Formula & Symmetry & Case & Functional & Remark & Largest ratio of power factor to scattering time at room temperature [×10¹⁰ W/(m K² s)] & Largest ratio of power factor to scattering time at 600 K [×10¹⁰ W/(m K² s)] & Largest ratio of power factor to scattering time at 900 K [×10¹⁰ W/(m K² s)] \\
\hline
BeO & #136 & electrons & r²SCAN + SOC & - & 3.2 & 8.7 & 16 \\
CaZrSi2O7 & C2 & electrons & HSE06 + SOC & - & 8.8 & 14 & 16 \\
TaAgF6 & #163 & electrons & r²SCAN + SOC & The electrons are so heavy that they may hop rather than move in bands, which the calculation assumes & 7.0 & 6.7 & 5.4 \\
Bi2Ni4Zr3Sb2 & #121 & electrons & HSE06 + SOC & - & 10 & 35 & 64 \\
RuNiZr2Sb2 & #122 & electrons & r²SCAN + SOC & The undoped crystal's own electrons and holes change the coefficient by 10 μV/K or more up to 10¹⁸ per cm³ at 600 K and up to 10¹⁹ at 900 K, and the second set's often at heavier doping and lower temperature too. Those values hang on the gap, and on giving electrons and holes the same relaxation time. HSE06 gives these bands a gap of 0.83 eV & 7.2 & 20 & 33 \\
CaC6 & #166 & electrons & HSE06 + SOC & - & 0.20 & 0.83 & 1.9 \\
SmVO4 & I41/amd & holes & HSE06 & - & 23 & 50 & 61 \\
BaSeS2 & #113 & electrons & HSE06 + SOC & - & 7.6 & 23 & 40 \\